Computed values

## C [Fd-3m], Al on C's site next to Al on C's site, charge +1, spin 1/2, about Cs symmetry, nucleus: C with 3 C at 1.49 to 1.63 Å and 2 Al at 1.79 to 2.26 Å, 4.17 Å from the atom with the most spin
DD-PBE0 on HSE06 geometries results
¹³C isotropic hyperfine parameter a_iso: 8.64 MHz
dipolar ¹³C hyperfine coupling constant T (A∥ = a_iso + 2T): 4.51 MHz
spin density integrated over the atom's Voronoi cell: 0.034 electrons

## 4H-SiC [P6₃mc], vacancy–sulfur complex (V(Si)–S(C)), 4H polytype, charge -1, spin 1/2, on the hexagonal site of C and the quasi-cubic site of Si, about C1 symmetry, nucleus: C with 4 Si at 1.88 to 1.90 Å, 2.9 Å from the atom with the most spin
r²SCAN on HSE06 geometries results
remark: in a test radical the isotropic part was over 25% off the all-electron value
¹³C isotropic hyperfine parameter a_iso: 20.9 MHz
dipolar ¹³C hyperfine coupling constant T (A∥ = a_iso + 2T): 4.50 MHz